crystal & space group & case & theory & calculated E$_{g}$ [eV] \\
\hline
tetragonal barium calcium titanium oxide BaCaTi$_{2}$O$_{6}$ & P4mm, #99 & - & GGA-PBE & 1.61 \\
Rb3Ca2Cl7 & I4/mmm & - & mBJ & 6.73 \\
trigonal Ge$_{2}$In$_{2}$O$_{5}$ & P$\bar{3}$m1, #164 & - & PBE0 & 1.75 \\
monoclinic cobalt nickel silicide CoNi$_{3}$Si$_{8}$ & C2/m, #12 & -0.5% uniaxial deformation along [010] & GGA-PBEsol & 0.00 \\
cubic Ir-Pt compound IrPt & Pm$\bar{3}$m, #221 & - & r²SCAN & 0.00 \\
rhombohedral yttrium aluminum gallium oxide YAl$_{2}$GaO$_{6}$ & R3, #146 & - & GW (G0W0 from PBE) & 6.25 \\
cubic vanadium nickel silicide VNiSi & F$\bar{4}$3m, #216 & same cell size and shape as TaNiSi & GGA-PBEsol & 0.00 \\
monoclinic MgH$_{4}$ZnO$_{4}$ & P2/m, #10 & - & revPBE+D3(BJ) & 3.33 \\
tetragonal lead hafnium tin oxide Pb$_{2}$HfSnO$_{6}$ & P4mm, #99 & same cell size and shape as Pb$_{2}$TiSnO$_{6}$ & GGA-PBEsol & 2.46 \\
orthorhombic Ca-Zn-Cu compound CaZn$_{2}$Cu$_{3}$ & Cmmm, #65 & -1.5% uniaxial deformation along [100] & revPBE & 0.00 \\
monoclinic scandium aluminum nitride Sc$_{2}$AlN$_{3}$ & C2/c, #15 & - & GGA-PBE & 0.54 \\
orthorhombic Rb$_{5}$Cl$_{3}$Br$_{2}$ & Immm, #71 & +0.5% biaxial strain parallel to (001) & HSE06@PBE & 5.68 \\
monoclinic SnZnGe$_{2}$O$_{7}$ & C2, #5 & - & HSE06@PBE & 4.08 \\
monoclinic scandium indium nitride Sc$_{2}$InN$_{3}$ & C2/m, #12 & C2/m ordered phase, 50% dissimilar pairs & GGA-PBEsol & 0.94 \\
trigonal Ca-Mg-Bi compound CaMg$_{2}$Bi$_{2}$ & P$\bar{3}$m1, #164 & +3% uniaxial deformation along [0001] & HSE06@PBE & 1.10 \\
monoclinic GaIn$_{4}$P$_{3}$Sb$_{2}$ & Cm, #8 & - & LAK & 0.21 \\